First-principles data

Task: estimate the HSE06 result for Cs2AgNiF6 in P4/mmm.
Answer: maximum local magnetic moment 1.75 μB and saturation magnetic polarisation Js 0.00 T